DFT results

| formula | symmetry | method | isochoric specific heat at 298 K [J/(g K)] |
|---|---|---|---|
| MgFeTeO$_{6}$ | P312, #149 | r2SCAN+U | 0.537 |